First-principles data

formula & system & theory & d(B–F) at the TS (bond formed) [Å] & TS bond length of the shorter of the two B–Mo bonds that are cleaved [Å] & R(B-Mo) in the transition-state geometry, longer of the two bonds broken [Å] & TS bond length r(F–Mo), shortest of 4 bonds broken in the reaction [Å] & length of the longest of 4 scissile F–Mo bonds in the TS geometry [Å] & lower bound on ν_imag at the transition state [cm^-1] \\
\hline
adsorbate-free Mo(110) & reaction F* + BF2* → BF3 (ligand's removal by a reducing agent's fragment; following BF3 → BF2* + F*; the grafted B is bonded to two Mo of the surface), 1.12 nm² cell & r2SCAN+rVV10 & 1.84 & 2.46 & 2.59 & 2.17 & 3.31 & 288 \\